compound	symmetry	theory	remark	result
CsLiCuAgBr4	C2	hybrid DFT (HSE06)	-	theoretical density 3.803 g/cc; average nearest-neighbour interatomic distance 2.573 angstrom; cell length a 10.80 angstrom; b-axis lattice constant 9.322 angstrom; cell length c 6.933 angstrom; cell angle beta (conventional cell) 127.8 deg
In3GaAsPSb2	Amm2	DFT (r2SCAN)	-	theoretical density 5.372 g/cc; average nearest-neighbour interatomic distance 2.610 angstrom; cell length a 4.349 angstrom; b-axis lattice constant 8.766 angstrom; cell length c 12.38 angstrom; mean bond length at the As site for 4-fold coordination 2.635 angstrom
BaMg6Au4	P-6m2	DFT (r2SCAN)	-	theoretical density 7.508 g/cc; average nearest-neighbour interatomic distance 2.834 angstrom; cell length a 7.901 angstrom; cell length c 4.382 angstrom; mean bond length at the Au site for 8-fold coordination 2.868 angstrom
AuCaSrP	Cm, no. 8	hybrid DFT (HSE06)	-	theoretical density 4.902 g/cc; average nearest-neighbour interatomic distance 2.980 angstrom; cell length a 14.95 angstrom; b-axis lattice constant 4.333 angstrom; cell length c 7.535 angstrom; cell angle beta (conventional cell) 99.26 deg
CFe2Mn	P21/c	DFT-PBEsol	-	theoretical density 8.527 g/cc; average nearest-neighbour interatomic distance 1.941 angstrom; cell length a 4.350 angstrom; b-axis lattice constant 4.875 angstrom; cell length c 7.805 angstrom; cell angle beta (conventional cell) 122.8 deg
Ag<sub>2</sub>Au<sub>3</sub>In<sub>5</sub>Ni<sub>2</sub>	Imm2, no. 44	DFT (r2SCAN)	-	theoretical density 11.34 g/cc; average nearest-neighbour interatomic distance 2.802 angstrom; cell length a 4.163 angstrom; b-axis lattice constant 4.187 angstrom; cell length c 25.17 angstrom; mean bond length at the Au site for 12-fold coordination 2.963 angstrom
GaCd<sub>2</sub>CuSe<sub>4</sub>	Pmn2<sub>1</sub>, no. 31	hybrid DFT (HSE06)	-	theoretical density 5.495 g/cc; average nearest-neighbour interatomic distance 2.482 angstrom; cell length a 8.279 angstrom; b-axis lattice constant 7.216 angstrom; cell length c 6.819 angstrom; mean bond length at the Cu site for 4-fold coordination 2.471 angstrom
Sr<sub>6</sub>Si<sub>2</sub>SO	C2/m, no. 12	DFT-PBEsol	-	theoretical density 3.637 g/cc; average nearest-neighbour interatomic distance 2.696 angstrom; cell length a 12.72 angstrom; b-axis lattice constant 7.335 angstrom; cell length c 7.399 angstrom; cell angle beta (conventional cell) 123.6 deg
Ni<sub>4</sub>Mn<sub>4</sub>Pd<sub>4</sub>CoFe<sub>3</sub>	P2/m, no. 10	DFT-PBEsol	doubtful	theoretical density 9.601 g/cc; average nearest-neighbour interatomic distance 2.480 angstrom; cell length a 4.470 angstrom; b-axis lattice constant 2.596 angstrom; cell length c 16.56 angstrom; cell angle beta (conventional cell) 95.04 deg
PbGe<sub>3</sub>O<sub>8</sub>	P2, no. 3	DFT (r2SCAN)	-	theoretical density 7.474 g/cc; average nearest-neighbour interatomic distance 1.885 angstrom; cell length a 4.510 angstrom; b-axis lattice constant 5.496 angstrom; cell length c 4.963 angstrom; cell angle beta (conventional cell) 92.53 deg
Mn<sub>7</sub>AsP<sub>3</sub>	P-6m2, no. 187	DFT (r2SCAN)	-	theoretical density 6.348 g/cc; average nearest-neighbour interatomic distance 2.368 angstrom; cell length a 7.064 angstrom; cell length c 3.343 angstrom; mean bond length at the P site for 8-fold coordination 2.471 angstrom; mean bond length at the As site for 8-fold coordination 2.406 angstrom
Ta<sub>4</sub>Se<sub>7</sub>S	Cm, no. 8	rVV10	-	theoretical density 8.001 g/cc; average nearest-neighbour interatomic distance 2.596 angstrom; cell length a 25.50 angstrom; b-axis lattice constant 3.511 angstrom; cell length c 6.084 angstrom; cell angle beta (conventional cell) 94.15 deg